First-principles data

| crystal | space group | case | functional | remark | result |
|---|---|---|---|---|---|
| MgZnGa₂S₅(0001) slab | P3m1, No. 156 | - | r2SCAN | - | surface energy 0.08 J/m2 |
| Mn₅Si | C2/m, No. 12 | - | r2SCAN | - | energy of the cheapest swap of two unlike atoms 0.59 eV |
| Ti3TaO2 | P-6m2 | - | r2SCAN | - | net moment 0.00 μB/atom |
| AuVO₄ | C2/c, No. 15 | - | r²SCAN+U | - | volume 15.4 Å³/atom |
| Tl₄TiO₄ | I-4, No. 82 | - | r²SCAN+rVV10 | - | net moment 0.00 μB/atom |
| Ce₄FeCo₃Si₄(001) slab | P-42m, No. 111 | - | r2SCAN | - | work function 2.20 eV |
| Mg₃CdV₄F₁₆(101) slab | Imm2, No. 44 | - | r²SCAN+U | may be polar | surface energy 0.80 J/m2 |
| SrLa2O4 | Fd-3m | - | HSE06 | - | theoretical least direct gap 5.16 eV; theoretical band gap with spin-orbit coupling 5.13 eV; density 5.23 g/cm³; energy above competing phases 61 meV/atom |
| Mg16GeTe18 | P3 | - | r²SCAN+rVV10 | - | theoretical band gap 1.17 eV |
| Sc7ZrAs8 | Fm-3m | - | r2SCAN | - | energy of formation -1.57 eV/atom |
| SrLaBiTe | P4/mmm | start: HSE06 | G0W0 from HSE06 with spin-orbit coupling | - | margin of the class by G0W0 0.08 eV; inversion energy by G0W0 (negative if inverted) -0.50 eV |
| TiMoN₂ | Imm2, No. 44 | - | r2SCAN | - | bulk modulus 334 GPa |